Simulation summary

When Fe on Y's site in cubic Y2O3 in Ia-3 (charge 0, spin 5/2, on the Y site with 6 O at a mean 2.28 Å, about S6 symmetry, nucleus: Y with 6 O at 2.25 to 2.32 Å, 3.44 Å from the atom with the most spin, mean of 6 alike) is calculated with DD-PBE0 on HSE06 geometries (remark: hardly checked against measurements for such a metal; the isotropic part lacks core polarization), the isotropic ⁸⁹Y hyperfine coupling a is -0.57 MHz and the axial ⁸⁹Y hyperfine coupling b (A∥ = a + 2b) is -0.12 MHz.